{"formula": "Ba1 Br6 Ca2", "sg": "No. 162", "case": "Ba_{Ca}⁰ center, relative to the pure elements, supercell of 27 atoms", "xc": "MACE-MPA-0 (machine-learned potential)", "formation energy [eV]": -0.08}
{"formula": "Cu2 Si1", "sg": "No. 189", "case": "V_{Cu}⁰ center (12-fold site), supercell of 27 atoms, under silicon-rich conditions", "xc": "r2SCAN+D4", "formation energy [eV]": 0.30}
{"formula": "Nb2 O6 Sr1 Ta2", "sg": "No. 123", "case": "V_{O}⁰ center (2-fold site), relative to the pure elements, supercell of 33 atoms", "xc": "r²SCAN", "formation energy [eV]": 5.69}
{"formula": "Mo3 V13", "sg": "No. 38", "case": "v_{V}⁰ center (site 3 of 7), supercell of 32 atoms, under molybdenum-rich conditions", "xc": "MACE-MPA-0 (machine-learned potential)", "formation energy [eV]": 2.97}
{"formula": "Fe2 Mn1 Ni12 Pt1", "sg": "No. 139", "case": "Mn_{Ni}⁰ center (next to 4 Fe and 8 Ni), relative to the pure elements, supercell of 32 atoms", "xc": "PBEsol", "formation energy [eV]": 0.46}
{"formula": "Zn2PBr", "sg": "I-42d", "case": "neutral P-on-Br antisite, 32-atom cell, from the pure elements", "xc": "r2SCAN+rVV10", "formation energy [eV]": 3.17}
{"formula": "Pt2 S3 Se1", "case": "V_{S}⁰ center (site 1 of 3) in a sheet, relative to the pure elements, supercell of 36 atoms", "xc": "PBEsol", "formation energy [eV]": 2.03}
{"formula": "Nb2BGe", "sg": "P63/mmc", "case": "neutral Ge vacancy, 32-atom cell, from the pure elements", "xc": "SCAN", "remark": "doubtful: it includes the strain energy of another functional's geometry", "formation energy [eV]": 2.72}